When ZnCdHg3S2Te3 (space group Pm) is calculated with GGA-PBEsol, the alloy formation enthalpy from the R3m parent compounds Cd2Hg3S2Te3 and Zn2Hg3S2Te3 is -1.551 meV per atom.